Calculated properties

| Compound | Space group | Case | Functional | Remark | Result |
|---|---|---|---|---|---|
| FeVO₄ | I-4m2 | neutral antisite Fe on the vanadium sublattice (Fe_V), 24-atom cell | r²SCAN | - | total magnetization of the cell 3 μB; max. atomic spin moment ms 3.693 μB |
| Fr₄IrO₄ | C2/m | neutral missing Fr atom (VFr) (6-fold site), 36-atom cell | GGA-PBEsol | not the ground state; doubtful | total magnetization of the cell 11 μB |
| ZrSn₄S₄Se₆ | P3m1 | substitutional Sb impurity at the Se site (SbSe) (site 4 of 6), 1 in 18 | LDA | doubtful: the moment doesn't fit the electron count, so bands are partly filled on this k-mesh | total magnetization of the cell 0.748 μB; max. atomic spin moment ms 0.105 μB |
| BiBr | P-1 | substitutional Sn impurity at the Bi site (SnBi) (site 3 of 4), 1 in 16 | LDA | doubtful | total magnetization of the cell 0.095 μB; max. atomic spin moment ms 0.020 μB |
| YOCl | R-3m | S substituting for Cl, 1 in 8 | rVV10 | - | total magnetization of the cell 1 μB |
| H₈CdCuO₄Cl₄ | P-1 | substitutional Br impurity at the Cl site (BrCl) (2-fold site), 1 in 12 | BEEF-vdW | - | total magnetization of the cell 3 μB; max. atomic spin moment ms 0.573 μB |
| Sr₂LaTaO₆ | P2₁/c | neutral antisite Ta on the La sublattice (TaLa), 40-atom cell | r²SCAN | doubtful: the moment doesn't fit the electron count, so bands are partly filled on this k-mesh | total magnetization of the cell 0.889 μB; max. atomic spin moment ms 0.365 μB |
| zinc blende HgSe | - | substitutional Sn impurity at the Se site (SnSe), 25% Sn | LDA (VWN) | - | total magnetization of the cell 0.011 μB; max. atomic spin moment ms 0.002 μB |
| cubic In₂Ge₂O₇ | - | substitutional Mn impurity at the Ge site (MnGe), 1 in 8 | r2SCAN+rVV10 | - | total magnetization of the cell 3 μB; max. atomic spin moment ms 2.659 μB |
| ScAuO₃ | Cmmm | neutral missing Au atom (VAu) (site 2 of 2), 30-atom cell | r2SCAN+D3(BJ) | - | total magnetization of the cell 1 μB; max. atomic spin moment ms 0.517 μB |
| InGa₆As₆Sb | Cm | neutral missing Ga atom (VGa) (site 3 of 6), 42-atom cell | HSE | doubtful | total magnetization of the cell 1 μB; max. atomic spin moment ms 0.210 μB |
| Ca₄BiTe₂I | I4/mmm | substitutional Si impurity at the Bi site (SiBi), 1 in 4 | HSE | - | total magnetization of the cell 1 μB; max. atomic spin moment ms 0.452 μB |
| Ac2MnO2Se2 | P-1 | neutral O interstitial, 28-atom cell | HLE17 | - | total magnetization of the cell 0.006 μB; max. atomic spin moment ms 4.534 μB |
| MgMnTeO₆ | P312 | neutral missing O atom (VO), 27-atom cell | EV93 | not the ground state | total magnetization of the cell 8.996 μB; max. atomic spin moment ms 2.949 μB |
| wurtzite CdSe | P6₃mc | substitutional vanadium impurity at the Cd site, 1 in 18 | r²SCAN | doubtful: the moment doesn't fit the electron count, so bands are partly filled on this k-mesh | total magnetization of the cell 2.75 μB; max. atomic spin moment ms 2.400 μB |
| 2H delafossite CuAlO₂ | - | substitutional Te impurity at the Cu site (TeCu), 1 in 8 | r²SCAN | doubtful | total magnetization of the cell 0.127 μB; max. atomic spin moment ms 0.025 μB |
| ScAgSn₂Se₄ | P2/m | substitutional Co impurity at the Ag site (CoAg), 1 in 4 | GGA-PBEsol | - | total magnetization of the cell 2 μB; max. atomic spin moment ms 1.676 μB |
| Rb₂CN₂ | C2/m | neutral missing Rb atom (VRb), 35-atom cell | SOGGA11 | - | total magnetization of the cell 1 μB; max. atomic spin moment ms 0.062 μB |
| KNa2AsI6 | R3 | Zn substituting for As, 1 in 4 | r²SCAN | - | total magnetization of the cell 1 μB; max. atomic spin moment ms 0.098 μB |
| Mg₃Ga₂Si₃N₈ | P-4 | neutral missing Ga atom (VGa) (site 1 of 2), 32-atom cell | optPBE-vdW | - | total magnetization of the cell 3 μB; max. atomic spin moment ms 0.440 μB |
| tavorite-type LiPVO₄F | - | substitutional Mo impurity at the vanadium site (Mo_V) (site 1 of 2), 25% Mo | TASK | - | total magnetization of the cell 9 μB |
| ZnSe | Cm | substitutional Cu impurity at the Zn site (CuZn) (site 3 of 6), 1 in 18 | r2SCAN+D3(BJ) | doubtful | total magnetization of the cell 0.333 μB; max. atomic spin moment ms 0.119 μB |
| MgZn₃Se₄ | P-43m | neutral missing Mg atom (VMg), 32-atom cell | HSE | doubtful | total magnetization of the cell 0.250 μB; max. atomic spin moment ms 0.033 μB |
| MnTiF₆ | Fm-3m | neutral missing Ti atom (VTi), 32-atom cell | r²SCAN | - | total magnetization of the cell 16 μB; max. atomic spin moment ms 4.138 μB |